supported Zn_3 cluster on Ru(0001) with a quarter-monolayer (2×2) adlayer of hcp-site O, before reaction with the surface / DFT (PBEsol) (remark: the same calculation in r2SCAN+rVV10 missed its lab check) / energy of the heaped or upright form less the flat-lying form: 2.14 eV
Mg ad-cluster of 6 atoms on Ta(110), before reaction with the surface / DFT (PBEsol) (remark: the same calculation in r2SCAN+rVV10 missed its lab check; a larger cell may hold a lower, longer shape) / energy of the heaped or upright form less the flat-lying form: 0.93 eV
Mg_2 on F-terminated TiN(111), F filling every site of the next N layer, before reaction with the surface / r2SCAN+rVV10 (remark: this method missed its lab check; an idealized termination) / energy of the heaped or upright form less the flat-lying form: -0.07 eV
a 3-atom Bi cluster on Mo(110), with half a layer of O in threefold hollows (2×1), unreacted with the surface / r2SCAN+rVV10 (remark: this method missed its lab check) / energy of the heaped or upright form less the flat-lying form: 2.02 eV
Nb_6 cluster on the clean distorted cubic TaN(100) surface, before reaction with the surface / DFT (PBEsol) (remark: the same calculation in r2SCAN+rVV10 missed its lab check; rests on an intact structure that is metastable against reacting with the surface; a soft, vacancy-free slab, unlike the real crystal) / energy of the heaped or upright form less the flat-lying form: 1.41 eV
Re ad-cluster of 6 atoms on Cu(111), before reaction with the surface / RPBE (remark: the same calculation in r2SCAN+rVV10 missed its lab check; a larger cell may hold a lower, longer shape) / energy of the heaped or upright form less the flat-lying form: -0.06 eV
a 6-atom Fe cluster on bare wurtzite ZnO(10-10), unreacted with the surface / r2SCAN+rVV10 (remark: this method missed its lab check; a larger cell may hold a lower, longer shape; rests on an intact structure that is metastable against reacting with the surface; the flat form isn't level) / energy of the heaped or upright form less the flat-lying form: -0.05 eV
cluster of 6 W atoms on the bare monoclinic WO₃(001) surface, before reaction with the surface / HSE06+D3(BJ)//r2SCAN+rVV10 (remark: the same calculation in r2SCAN+rVV10 missed its lab check; rests on an intact structure that is metastable against reacting with the surface; the program warned about an electronic state; the flat form isn't level) / energy of the heaped or upright form less the flat-lying form: -2.44 eV
Mn_6 on clean W-terminated WC(0001), before reaction with the surface / RPBE (remark: the same calculation in r2SCAN+rVV10 missed its lab check; a larger cell may hold a lower, longer shape; the heaped form may be barely stable, or a saddle) / energy of the heaped or upright form less the flat-lying form: 0.77 eV
Mn_4 on clean InP(110), before reaction with the surface / HSE06+D3(BJ)//r2SCAN+rVV10 (remark: the same calculation in r2SCAN+rVV10 missed its lab check; may include a change of the surface itself; an atom lies within the surface; rests on an intact structure that is metastable against reacting with the surface; its magnetic state differs between methods; the flat form isn't level) / energy of the heaped or upright form less the flat-lying form: -0.92 eV
a 2-atom Pd cluster on bare Si(100), with buckled dimers (p(2×2)), unreacted with the surface / HSE06+D3(BJ)//r2SCAN+rVV10 (remark: the same calculation in r2SCAN+rVV10 missed its lab check; an atom lies within the surface) / energy of the heaped or upright form less the flat-lying form: 0.77 eV
adsorbed Ta 3-mer on clean rutile-type TiO₂(110), before reaction with the surface / r2SCAN+rVV10 (remark: this method missed its lab check; rests on an intact structure that is metastable against reacting with the surface; depends on the slab's thickness) / energy of the heaped or upright form less the flat-lying form: 1.48 eV
2-atom Ru cluster on the hydroxylated m-HfO₂ (1̄11) surface, with terminal and bridging OH coverages of 2.3 and 2.3 nm⁻², before reaction with the surface / DFT (PBEsol) (remark: the same calculation in r2SCAN+rVV10 missed its lab check; rests on an intact structure that is metastable against reacting with the surface) / energy of the heaped or upright form less the flat-lying form: 0.95 eV
Fe_4 on clean AlN(101̄0), before reaction with the surface / DFT (PBEsol) (remark: the same calculation in r2SCAN+rVV10 missed its lab check; the flat form isn't level) / energy of the heaped or upright form less the flat-lying form: 0.28 eV
Au_4 on ML 1T-SnS₂, before reaction with the surface / HSE06+D3(BJ)//r2SCAN+rVV10 (remark: the same calculation in r2SCAN+rVV10 missed its lab check) / energy of the heaped or upright form less the flat-lying form: -0.83 eV
a 5-atom Co cluster on bare α-MoO3(010), unreacted with the surface / DFT (PBEsol) (remark: the same calculation in r2SCAN+rVV10 missed its lab check; an atom lies within the surface; may include a change of the surface itself; the flat form isn't level) / energy of the heaped or upright form less the flat-lying form: 0.39 eV
cluster of 6 Sn atoms on W(110) precovered with 0.5 ML of O at threefold sites in a (2×1) pattern, before reaction with the surface / DFT (PBEsol) (remark: the same calculation in r2SCAN+rVV10 missed its lab check; the flat form isn't level) / energy of the heaped or upright form less the flat-lying form: 0.70 eV
a 6-atom Zn cluster on a free monolayer of MoS2, with one top S in 16 missing, unreacted with the surface / DFT (PBEsol) (remark: the same calculation in r2SCAN+rVV10 missed its lab check; only one of the forms has an atom in the vacancy; a larger cell may hold a lower, longer shape) / energy of the heaped or upright form less the flat-lying form: -1.50 eV
Mg_3 cluster on β-Si₃N₄(101̄0) with 4.5 NH₂ and 4.5 NH groups per nm², before reaction with the surface / r2SCAN+rVV10 (remark: this method missed its lab check; the flat form isn't level) / energy of the heaped or upright form less the flat-lying form: 0.20 eV
Mn_5 on clean ZrN(100), before reaction with the surface / RPBE (remark: the same calculation in r2SCAN+rVV10 missed its lab check; the program warned about an electronic state) / energy of the heaped or upright form less the flat-lying form: -1.09 eV
Zn_6 on single-layer MoTe₂, before reaction with the surface / DFT (PBEsol) (remark: the same calculation in r2SCAN+rVV10 missed its lab check; a larger cell may hold a lower, longer shape) / energy of the heaped or upright form less the flat-lying form: -0.06 eV
Bi_5 on hydroxylated α-Al₂O₃(0001) (15.3 bridging OH nm⁻²), before reaction with the surface / r2SCAN+rVV10 (remark: this method missed its lab check; the flat form isn't level) / energy of the heaped or upright form less the flat-lying form: -0.86 eV
a 3-atom Fe cluster on monolayer WS2, unreacted with the surface / DFT (PBEsol) (remark: the same calculation in r2SCAN+rVV10 missed its lab check; rests on an intact structure that is metastable against reacting with the surface; the flat form isn't level) / energy of the heaped or upright form less the flat-lying form: 0.34 eV
Mg_6 on clean GaAs(110), before reaction with the surface / r2SCAN+rVV10 (remark: this method missed its lab check; the flat form isn't level) / energy of the heaped or upright form less the flat-lying form: 0.67 eV
a 5-atom Sn cluster on bare C54-TiSi2(001), unreacted with the surface / DFT (PBEsol) (remark: the same calculation in r2SCAN+rVV10 missed its lab check; rests on an intact structure that is metastable against reacting with the surface; the thin slab distorts; the surface is metastable, as it has a lower form) / energy of the heaped or upright form less the flat-lying form: 1.31 eV
Mg ad-cluster of 5 atoms on Ag(111), before reaction with the surface / r2SCAN+rVV10 (remark: this method missed its lab check) / energy of the heaped or upright form less the flat-lying form: 0.44 eV
Mg_3 supported on single-layer h-BN, before reaction with the surface / rev-vdW-DF2 (remark: the same calculation in r2SCAN+rVV10 missed its lab check) / energy of the heaped or upright form less the flat-lying form: 0.15 eV
Sn_6 on clean RuO₂(110), before reaction with the surface / DFT (PBEsol) (remark: the same calculation in r2SCAN+rVV10 missed its lab check; a larger cell may hold a lower, longer shape; the slab's magnetism may be an artefact; the flat form isn't level) / energy of the heaped or upright form less the flat-lying form: 0.93 eV
Sb_6 on clean TiC(100), before reaction with the surface / r2SCAN+rVV10 (remark: this method missed its lab check; a larger cell may hold a lower, longer shape) / energy of the heaped or upright form less the flat-lying form: 1.04 eV
Mn_4 on ML 1T-HfS₂, before reaction with the surface / DFT (PBEsol) (remark: the same calculation in r2SCAN+rVV10 missed its lab check; its magnetic state differs between methods; the flat form isn't level) / energy of the heaped or upright form less the flat-lying form: -0.27 eV
Ta ad-cluster of 4 atoms on Rh(111), before reaction with the surface / RPBE (remark: the same calculation in r2SCAN+rVV10 missed its lab check) / energy of the heaped or upright form less the flat-lying form: 1.28 eV
Bi_6 on ML 1T-PtSe₂, before reaction with the surface / r2SCAN+rVV10 (remark: this method missed its lab check) / energy of the heaped or upright form less the flat-lying form: -1.95 eV